Nb2V2GeSi (P4mm)
functional: DFT-r2SCAN
4p orbital population per Ge atom (occupied states): 3.0
Ge 4p-band center vs. EF (occupied states): -3.82 eV
3p orbital population per Si atom (occupied states): 2.9
Si 3p-band center vs. EF (occupied states): -3.77 eV

AgSbO(SeO3)2 (Cmcm)
functional: r2SCAN+rVV10
4d orbital population per Ag atom (occupied states): 9.9
band center ε_4d − E_VBM of occupied Ag states: -1.42 eV
5s orbital population per Sb atom (occupied states): 0.7
band center ε_5s − E_VBM of occupied Sb states: -10.15 eV
5p orbital population per Sb atom (occupied states): 1.0
band center ε_5p − E_VBM of occupied Sb states: -6.58 eV

SrAgGe (strontium silver germanide) (Imm2)
functional: DFT-r2SCAN
4d orbital population per Ag atom (occupied states): 9.8
Ag 4d-band center vs. EF (occupied states): -5.47 eV
4s orbital population per Ge atom (occupied states): 1.7
Ge 4s-band center vs. EF (occupied states): -8.69 eV
4p orbital population per Ge atom (occupied states): 3.6
Ge 4p-band center vs. EF (occupied states): -2.57 eV

Pr-Pd-In compound Pr2Pd2In (P4/mbm)
functional: DFT-r2SCAN
5p orbital population per In atom (occupied states): 2.1
In 5p-band center vs. EF (occupied states): -1.91 eV